HSE06 gives the Bi$_{\mathrm{Si}}$–V$_{\mathrm{Si}}$ complex in diamond cubic silicon (charge 0, spin 1/2, about Cs symmetry, nucleus: Si with 3 Si at 2.34 to 2.35 Å, 3.85 Å from the atom with the most spin) (remark: the ground state is unsure; may be spin-contaminated; rough, as it's sensitive to the k-mesh; the isotropic part lacks core polarization) a Fermi-contact hyperfine coupling a for silicon-29 of 241 MHz and an anisotropic ²⁹Si hyperfine constant b (A∥ = a + 2b) of 46.0 MHz.